## isolated molybdenum adatom on the (111) surface of gold subjected to 1.5% tensile biaxial strain
r²SCAN+rVV10 results
nearest-neighbour distance to Au at the saddle point for the most facile hop: 2.66 Å
elevation above the unadsorbed surface's outermost atom at the activated state of the easiest hop: 1.96 Å
Bader charge at the saddle point of the lowest-barrier hop: 0.70 e
absolute Hirshfeld spin moment of the adatom at the saddle point of the easiest hop: 4.13 μB